DFT results

r²SCAN+rVV10, against HSE06's band edges run on Ba4Pt2HfTiO12 (P-3m1), K on Ba's site finished: deepest defect transition level, from the nearer of the VBM and CBM = 0.43 eV, dopant acceptor ionization energy EA − EV = 0.43 eV
r²SCAN+rVV10, against HSE06's band edges run on Al2InZnAsSe4 (C2), N_Se center finished: deepest defect transition level, from the nearer of the VBM and CBM = 0.61 eV, ionisation energy of the N acceptor (EA − E_VBM) = 0.61 eV